decomposition of surface-bound RuO2 to surface-bound RuO and O on Ru(0001) with 5.9 coadsorbed N atoms per nm², surface cell area 1.02 nm² by harmonic transition-state theory on optB88-vdW//rev-vdW-DF2 (remark: the same calculation in rev-vdW-DF2 missed its lab check on clean surfaces' barriers) => 200 °C forward rate constant, log10(k/s⁻¹) 7.8, 300 °C forward rate constant, log10(k/s⁻¹) 8.7, 400 °C forward rate constant, log10(k/s⁻¹) 9.2, log10 of the reverse reaction rate per site in s⁻¹ at unit coverages and 300 °C 5.8
NH* → H* + N* on the Si-terminated C49-TiSi2(021) surface (a < c < b) by harmonic transition-state theory on rev-vdW-DF2 (remark: this method missed its lab check on barriers) => 200 °C forward rate constant, log10(k/s⁻¹) 0.6, 300 °C forward rate constant, log10(k/s⁻¹) 2.8, 400 °C forward rate constant, log10(k/s⁻¹) 4.3, log10 of the reverse reaction rate per site in s⁻¹ at unit coverages and 300 °C 1.1
(CH3)2NNH2* dissociation into N(CH3)2* and NH2* on N-precovered Rh(111) (6.0 N/nm²), surface cell area 1.01 nm² by harmonic transition-state theory on optB88-vdW//rev-vdW-DF2 (remark: the same calculation in rev-vdW-DF2 missed its lab check on clean surfaces' barriers; the layer has a lower arrangement that the search missed; the layer rearranges into a higher form than its reference, and a lower one may exist) => 200 °C forward rate constant, log10(k/s⁻¹) 8.0, 300 °C forward rate constant, log10(k/s⁻¹) 9.1, 400 °C forward rate constant, log10(k/s⁻¹) 9.9, log10 of the reverse reaction rate per site in s⁻¹ at unit coverages and 300 °C 5.3
elementary step CH2CHC* + O* → CH2CC* + OH* on Ir(211) by harmonic transition-state theory on RPBE//rev-vdW-DF2 => log10(kf/s⁻¹) at 200 °C, per site at unit coverages -4.3, log10(kf/s⁻¹) at 300 °C, per site at unit coverages -1.2, log10(kf/s⁻¹) at 400 °C, per site at unit coverages 1.0, log10 of the reverse reaction rate per site in s⁻¹ at unit coverages and 300 °C -2.4
dissociation of adsorbed SiCl into adsorbed Cl and Si on Mo(110) by harmonic transition-state theory on optB88-vdW//rev-vdW-DF2 (remark: the same calculation in rev-vdW-DF2 missed its lab check on barriers; the saddle is mainly another motion than the bond's breaking) => 200 °C forward rate constant, log10(k/s⁻¹) 8.3, 300 °C forward rate constant, log10(k/s⁻¹) 9.0, 400 °C forward rate constant, log10(k/s⁻¹) 9.5, log10 of the reverse reaction rate per site in s⁻¹ at unit coverages and 300 °C 2.3
dissociation of adsorbed Al(CH3O)Cl into Al(CH3O)* and Cl* on Al-terminated Al3Ta(110) by harmonic transition-state theory on optB88-vdW//rev-vdW-DF2 (remark: the same calculation in rev-vdW-DF2 missed its lab check on barriers) => 200 °C forward rate constant, log10(k/s⁻¹) 4.6, 300 °C forward rate constant, log10(k/s⁻¹) 6.1, 400 °C forward rate constant, log10(k/s⁻¹) 7.1, log10 of the reverse reaction rate per site in s⁻¹ at unit coverages and 300 °C 13.1